{"compound": "GaIn2AlAsP3", "space_group": "Cm", "method": "GW (G₀W₀@PBE)", "calculated band gap [eV]": 1.58}